[r2SCAN+rVV10] clean (111) facet of Cu, reaction C4H10O3P* → C4H9* + HO3P* at a full inhibitor layer of butylphosphonic acid (bound by BuPO3H2 → PC4H10O3* + ½ H2; 5.4 per nm²), 1.48 nm² cell (remark: a surface atom is also pulled from its site; other bonds change too): q_Bader of the reacting Cu atom at the transition state = 0.70 e, q_Bader of the reacting C atom at the transition state = -0.22 e, q_Bader of the reacting P atom at the transition state = 3.01 e